Computed values

polar orthorhombic (Pca21) Hf0.5Zr0.5O2, (111) film at -2% biaxial strain, one quasi-random Hf16Zr16O64 cell, uniform polarization reversal with oxygen crossing the cation planes, through Pbcm; PBEsol (remark: not checked against measurements); switching barrier 131.6 meV per formula unit; spontaneous polarization (half the charge switched along c) 65.1 μC/cm²
wurtzite AlN with La on 8.33% of the cation sites, (0001) film at +2% biaxial strain, one quasi-random Al44La4N48 cell, lowest unconstrained path found for polarization reversal in 48 formula units; HSE06 on r²SCAN+rVV10 geometries (remark: not checked against measurements); switching barrier 55.5 meV per formula unit